First-principles data

reaction Al(acac)I2* → AlI2* + acac* on Al/Cu-terminated θ-CuAl2(101), acac: acetylacetonate
functional: r2SCAN+rVV10//rev-vdW-DF2
remark: the same calculation in rev-vdW-DF2 missed its lab check; the path may rise further; only an estimate, as no saddle converged
barrier height from the adsorbed reactant to the transition state: 0.14 eV
saddle-point energy with respect to the gaseous reactant: -1.13 eV

amorphous 1:4:1 indium-gallium-zinc oxide, O atom (bonded to 1 In and 2 Ga at 1.80 to 2.31 Å), defect-free, quenched sample 6
functional: r2SCAN with semicore states
remark: such values missed their lab check; a learned potential made the glass; the sign means little, as η is near 1
¹⁷O quadrupolar coupling constant C_Q: -5.29 MHz